{"formula": "a-Si3N4 surface at coverages of 4.3 nm⁻² for NH2 and 4.3 nm⁻² for NH", "case": "N atom (bonded to 2 C and Hf; one of 3 alike) of intact adsorbed Hf(NMe2)4, coverage 0.86 per nm²", "xc": "r2SCAN ΔSCF on r2SCAN+rVV10 geometries", "remark": "its lab check passed, but had no case like this; one small patch, and a learned potential made the glass; the surface is metastable, as it has a lower form; a bond of the surface opens", "N 1s XPS peak position on a binding-energy scale zeroed at the adsorbate-free surface's vacuum level and calibrated with one measured line [eV]": 402.23, "N 1s CLS relative to the substrate component [eV]": 1.21, "initial-state contribution to the N 1s core-level shift relative to the substrate peak [eV]": 0.98, "N 1s core-level shift from the substrate line (final-state part only) [eV]": 0.23}